Pb₇S₄Se₃ [R3̄m, rhombohedral], R3̄m ordering, 43% unlike pairs | PBE | ΔE relative to the R3̄m ordered structure (29% unlike pairs): 0.046 meV/atom